Computed values

DFT (r2SCAN) gives AgZnPdF₆ (silver zinc palladium fluoride) (#15) an elastic stiffness C46 of 4.2 GPa.
DFT (r2SCAN) predicts that SrHfF₆ (strontium hafnium fluoride) (#14) has an elastic stiffness C46 of -2.8 GPa.
DFT (r2SCAN) predicts that ScAg₃Au intermetallic (#8) has an elastic stiffness C44 of 64.0 GPa, an elastic stiffness C55 of 31.5 GPa, an elastic stiffness C66 of 66.3 GPa, an elastic stiffness C15 of 12.8 GPa, an elastic stiffness C25 of -2.6 GPa and an elastic stiffness C35 of -10.1 GPa.
DFT (r2SCAN) predicts that TiPdP (titanium palladium phosphide) (#62) has an elastic stiffness C44 of 64.3 GPa, an elastic stiffness C55 of 75.1 GPa and an elastic stiffness C66 of 102 GPa.
DFT (r2SCAN) predicts that perovskite YRuO₃ has an elastic stiffness C44 of 49.7 GPa, an elastic stiffness C55 of 109 GPa and an elastic stiffness C66 of 89.6 GPa.
DFT (r2SCAN) predicts that ScV3B8 (P6/mmm) has an elastic stiffness C11 of 666 GPa, an elastic stiffness C12 of 89.0 GPa, an elastic stiffness C13 of 107 GPa, an elastic stiffness C33 of 478 GPa and an elastic stiffness C44 of 243 GPa.
r2SCAN+U predicts that Sr5Ti5O13 (P-1) has an elastic stiffness C24 of -5.7 GPa, an elastic stiffness C25 of -3.8 GPa, an elastic stiffness C26 of 12.9 GPa, an elastic stiffness C34 of -12.7 GPa, an elastic stiffness C35 of -16.4 GPa and an elastic stiffness C36 of 7.7 GPa.
DFT (r2SCAN) gives Zr₂CoCu intermetallic (#11) an elastic stiffness C44 of 60.0 GPa, an elastic stiffness C55 of 21.0 GPa, an elastic stiffness C66 of 74.7 GPa, an elastic stiffness C15 of 9.6 GPa, an elastic stiffness C25 of 10.5 GPa and an elastic stiffness C35 of -9.3 GPa.
DFT (r2SCAN) gives CaP₅ (calcium phosphide) (#11) an elastic stiffness C11 of 45.5 GPa, an elastic stiffness C12 of 33.3 GPa, an elastic stiffness C13 of 22.6 GPa, an elastic stiffness C22 of 129 GPa, an elastic stiffness C23 of 21.4 GPa and an elastic stiffness C33 of 128 GPa.
DFT (r2SCAN) predicts that ordered Ba₀.₅Ca₀.₅F₂ (#141) has an elastic stiffness C11 of 124 GPa, an elastic stiffness C12 of 55.4 GPa, an elastic stiffness C13 of 45.4 GPa, an elastic stiffness C33 of 111 GPa, an elastic stiffness C44 of 26.6 GPa and an elastic stiffness C66 of 21.3 GPa.
DFT (r2SCAN) predicts that La2MnRh4Ge3 (P-4m2) has an elastic stiffness C11 of 177 GPa, an elastic stiffness C12 of 112 GPa, an elastic stiffness C13 of 112 GPa, an elastic stiffness C33 of 176 GPa, an elastic stiffness C44 of 51.4 GPa and an elastic stiffness C66 of 44.2 GPa.
DFT (r2SCAN) gives BaRh2O4 (Pmmn) an elastic stiffness C11 of 226 GPa, an elastic stiffness C12 of 75.2 GPa, an elastic stiffness C13 of 101 GPa, an elastic stiffness C22 of 213 GPa, an elastic stiffness C23 of 80.4 GPa and an elastic stiffness C33 of 234 GPa.
DFT (r2SCAN) gives CoRuSi (cobalt ruthenium silicide) (#129) an elastic stiffness C11 of 294 GPa, an elastic stiffness C12 of 224 GPa, an elastic stiffness C13 of 169 GPa, an elastic stiffness C33 of 328 GPa, an elastic stiffness C44 of 105 GPa and an elastic stiffness C66 of 143 GPa.
r2SCAN+rVV10 predicts that In₄SnS₇ (indium tin sulfide) (#7) has an elastic stiffness C11 of 61.3 GPa, an elastic stiffness C12 of 17.8 GPa, an elastic stiffness C13 of 13.0 GPa, an elastic stiffness C22 of 43.7 GPa, an elastic stiffness C23 of 12.3 GPa and an elastic stiffness C33 of 49.1 GPa.
r2SCAN+rVV10 predicts that C9H16O5S (P21) has an elastic stiffness C46 of -1.5 GPa.
r2SCAN+rVV10 predicts that C16H20CuN4O6 (P-1) has an elastic stiffness C44 of 9.9 GPa, an elastic stiffness C55 of 28.9 GPa, an elastic stiffness C66 of 7.8 GPa, an elastic stiffness C14 of 3.5 GPa, an elastic stiffness C15 of -14.7 GPa and an elastic stiffness C16 of -3.0 GPa.